{"formula": "a-In-W-Zn-O (In:W:Zn = 3:1:2) containing an H_i defect", "xc": "r2SCAN meta-GGA", "remark": "a learned potential made the glass; not checked against measurements", "between-site standard deviation of E_OH − E_hydride (charge state -1, OH adjacent to two trapped electrons) [eV]": 0.39}
{"formula": "a-In-Sn-Zn-O (In:Sn:Zn = 3:1:2) containing an H_i defect", "xc": "HISS", "remark": "a learned potential made the glass; not checked against measurements; some of its traps are shallow in r2SCAN, and may ionise in a larger cell", "between-site standard deviation of E_OH − E_hydride (charge state -1, OH adjacent to two trapped electrons) [eV]": 0.46}